Computed values

Task: estimate the DD-r2SCAN result for P on Si's site next to interstitial C in 4H-SiC (P63mc) (in its lowest form at each charge) (remark: not checked against measurements).
Answer: relaxation volume of the defect with charge 0 9.7 Å^3, dE_f/dε for biaxial strain in the (001) plane, tension positive, q = 0 -374 meV/%, rate of change of the formation energy with uniaxial-stress tensile strain along [100], q = 0, lowest value over orientations -235 meV/% and highest slope of formation energy vs. tensile strain among defect orientations, uniaxial stress along [100], charge 0 22 meV/%

Task: estimate the HSE06 result for an O atom (bonded to 2 Si at 1.63 to 1.64 Å with an angle of 151°; 2.0 Å from the defect's centre; 0.1 Å into the Si from the Si/SiO2 interface at the channel's lower face) at a Si dangling bond (backed by two Si and one O) with added F (charge 0; at the Si/SiO2 interface at the channel's lower face) in a stack of model 2 of the HfO2/SiO2/Si(001) stack (remark: one small model of the interface).
Answer: oxygen partial atomic charge (IAO scheme, ground state) -0.90 e

Task: estimate the PBEsol (partly with r2SCAN force constants) + T-matrix and Boltzmann transport result for a Cd(Si) center in β-Si3N4 (charge -2, no free-carrier scattering, 1e20 defects/cm³, averaged over directions) (remark: the same calculation in r2SCAN missed its lab check on dopants that give free carriers; this method makes the pure crystal's conductivity far too high).
Answer: κL (300 K, defect mass perturbation only) 75.5 W/(m·K)

Q: What does r2SCAN+rVV10 give for 2H-phase MoS2 (P63/mmc) with 2.08% Br-for-S substitution (dopant concentration 7.7×10²⁰ cm⁻³) (bulk layered crystal, periodic array of neutral dopants, at the undoped r2SCAN+rVV10 lattice, site symmetry 3m) (remark: not checked against measurements; another form is close in energy, and other methods may prefer it)?
A: The ⟨dNN⟩ around Br is 2.632 Å, the Br offset from the regular lattice position is 0.27 Å, the total magnetic moment per dopant is 0.77 μ_B, the avg. NN bond length of the replaced host atom (undoped) is 2.405 Å, the average linear lattice strain if the cell were allowed to relax is 0.163 % and the strain along the c axis if the cell were allowed to relax is 0.259 %.

Task: estimate the HSE06 result for Ge on Al's site next to Ge on Al's site in wurtzite AlN (P63mc) (charge +1, spin 1/2, about Cs symmetry, nucleus: N with 3 Al at 1.90 to 1.91 Å and 1 Ge at 1.94 Å, 1.94 Å from the atom with the most spin, mean of 2 alike) (remark: this charge is never the stable one).
Answer: smallest-magnitude principal value of the ¹⁴N hyperfine tensor 33.5 MHz, principal component of A(¹⁴N) with the second-largest magnitude 33.5 MHz, ¹⁴N hyperfine A-tensor eigenvalue with the largest absolute value 42.3 MHz and core spin-polarisation contribution to the ¹⁴N Fermi contact term -2.13 MHz

Task: estimate the LDA result for Sc-doped polar orthorhombic Hf0.75Zr0.25O2 (Pca2₁) with Sc on 12.5% of cation sites and charge-compensating vacancies on 3.12% of O sites (stress-free, one quasi-random Hf21Zr7Sc4O62 cell, single domain, axis 1 the long one and 3 along the polarization as counted from fluorite) (remark: not checked against measurements; the polar phase is strongly distorted).
Answer: elastic stiffness C11 370 GPa, elastic stiffness C22 426 GPa, elastic stiffness C33 428 GPa, elastic stiffness C23 145 GPa, elastic stiffness C13 119 GPa and elastic stiffness C12 152 GPa

Q: What does harmonic transition-state theory on rev-vdW-DF2 give for the reaction HCOOH* → HCO* + OH* on Ir(111) precovered with 1.2 (EtCp) per nm² (1.61 nm² cell) (remark: this method missed its lab check on clean surfaces' barriers)?
A: The decadic logarithm of the forward rate coefficient in s⁻¹ at 200 °C is 8.9, the decadic logarithm of the forward rate coefficient in s⁻¹ at 300 °C is 9.3, the decadic logarithm of the forward rate coefficient in s⁻¹ at 400 °C is 9.7 and the log10(k_rev/s⁻¹) at 300 °C, per site at unit coverages is 9.3.

Task: estimate the HSE06 result for F on O's site next to F on O's site in cubic Y2O3 (Ia-3) (charge -1, spin 1/2, about C1 symmetry, nucleus: Y with 6 O at 2.25 to 2.37 Å, 3.65 Å from the atom with the most spin) (remark: hardly checked against measurements for such a metal; the orbital term is left out, and may be large; the isotropic part lacks core polarization).
Answer: A_iso(⁸⁹Y) -18.5 MHz and axial component b of the ⁸⁹Y hyperfine tensor (where A∥ = a + 2b) -3.04 MHz

Task: estimate the r2SCAN+rVV10 result for the band of the N-H stretch of hydrogen-bonded NH2 bonded to Mo (one mode per cell) at the reacting site after the step O-MoOCl3* + NH3 → O-MoOCl2(NH2)* + HCl (earlier: MoOCl4 binds at O-H and loses Cl as HCl) on α-cristobalite SiO2(101) with 4.9 single silanols per nm² (1.6 nm² cell) (remark: such values missed their lab check in r2SCAN+rVV10; the product may have lower forms; rough for a hydrogen-bonded group).
Answer: Morse estimate of the anharmonic vibrational wave number 3082 cm-1

Q: What does HSE06 give for O_i near the SiO2/4H-SiC interface on the polar c-plane faces (4.9 Å into the 4H-SiC from interface 2, the C face, (000-1), of 4H-SiC against SiO2, bonded to 1 C + 2 Si at charge +2, bonded to 3 Si at charge -2) (remark: one site in one model)?
A: The net spin moment, q = -1 is 1 μ_B, the closest-neighbor bond length of the O atom, to C, charge state -1 is 1.402 Å, the IAO charge of the O atom, charge state -1 is -0.68 e and the maximum on-site spin moment from Hirshfeld partitioning, on Si, charge state -1 is 0.17 μ_B.

Task: estimate the ωB97M-V/SMD//B3LYP-D4 result for the aqueous cleavage of the Hf-O bond of Hf(OH)3-OHf(OH)3 (a cluster model of HfO2) by F⁻ (2 further explicit waters, etchant at 1 mol/L, a path on which the metal first binds the new group) (remark: this method missed its lab check; the metal has fewer neighbors than in many solids, so may react far more easily than its film; the metal may hold too few waters; ωB97M-V's barriers on metals are below measured ones; forms with a further bridge, which can be much lower, were left out).
Answer: gas-phase electronic contribution to the activation free energy at 25 °C 47.2 kJ/mol, continuum solvation correction ΔΔG_solv to the free-energy barrier at 25 °C 7.1 kJ/mol, ZPE correction to the activation free energy at 25 °C -0.7 kJ/mol, finite-temperature enthalpy correction to the Gibbs free energy barrier (without ZPVE) at 25 °C -3.1 kJ/mol and contribution of the entropy of activation to ΔG‡ at 25 °C (−TΔS‡) 5.7 kJ/mol

Task: estimate the r2SCAN result for an In atom (bonded to 5 O and 1 H; to 6 O without the defect; 2.07 Å from the defect) at an O vacancy holding one H (charge -1; as H on metal; the missing O was bonded to 4 In; nearest metals In at 2.1 Å, In at 2.2 Å, In at 2.3 Å, In at 2.4 Å and Ga at 2.7 Å) in amorphous In-Ga-O with In:Ga = 2:1 (remark: not checked against measurements; a learned potential made the glass; it may ionize in a larger cell; metals trap two of the electrons, and in HSE06 such forms are almost never as stable as charge +1; without the cell's charged background, about 0.2 eV higher per unit of positive charge; with the core hole its sign may differ).
Answer: initial-state In 1s binding energy relative to the average for indium in the defect-free film 0.22 eV and defect-induced initial-state shift in the In 1s binding energy of the same atom 0.08 eV

Task: estimate the rev-vdW-DF2 result for the reaction SiH3N(CH3)2* → N(CH3)2* + SiH3* on Co/Si-terminated CoSi(100) precovered with 0.6 iPr-dad per nm² (1.56 nm² cell, iPr-dad: 1,4-diisopropyl-1,4-diazabutadiene) (remark: this method missed its lab check on clean surfaces' barriers; only an estimate, as no saddle converged; the clean surface's cell may differ in width).
Answer: coverage-induced shift of the transition-state energy from its clean-surface value, both relative to the gas phase 0.16 eV

Task: estimate the r2SCAN result for an extra B atom in amorphous Ru70Ta30 (relaxed from the largest voids, mean over sites) (remark: this method missed its lab check; a learned potential made the glass; single hops understate the barrier to diffusion).
Answer: lowest barrier for a single hop 1.08 eV

Task: estimate the r2SCAN+rVV10 result for Fe_6 on Si(111):CH3, one CH3 per outermost Si atom (lowest form found, unreacted with the surface) (remark: this method missed its lab check; may include a change of the surface itself; an atom lies within the surface; the lowest form lies wholly beneath the top layer; rests on an intact structure that is metastable against reacting with the surface; its magnetic state differs between methods).
Answer: energy per atom to break the cluster up completely into isolated adatoms on the surface 0.33 eV, energy required to detach a single atom from the cluster onto the bare surface as an isolated adatom 0.87 eV, formation energy per atom with respect to bulk metal 1.34 eV, Eb = (E_slab + n E_atom − E_cluster/slab)/n 3.54 eV, reaction energy for dissociation into adsorbed fragments of 4 and 2 atoms 1.01 eV and reaction energy for dissociation into adsorbed fragments of 3 and 3 atoms 1.08 eV

Task: estimate the r2SCAN on HSE06 geometries result for a Rh(Zr) center in m-ZrO2 (charge -2, spin 1/2, about C1 symmetry, nucleus: O with 2 Zr at 2.00 to 2.11 Å and 1 Rh at 2.15 Å, 2.15 Å from the atom with the most spin) (remark: this charge is never the stable one).
Answer: nuclear quadrupole coupling constant of ¹⁷O -2.99 MHz and Voronoi spin population of the atom 0.017 electrons